Calculated properties

Within r2SCAN+rVV10 on r2SCAN geometries, the recoil ejection of Cl from the surface of Si(100)-(2×1) with Cl-saturated dimers (1 Cl on each dimer Si) (topmost Cl, bonded to 1 surface Si atom, initial velocity along the outward normal, 1.18 nm² supercell, T = 0 K) (remark: the same calculation in r2SCAN missed its lab check on differences between elements' cohesive energies) is found to have a neutral Cl removal energy at frozen geometry of 4.19 eV.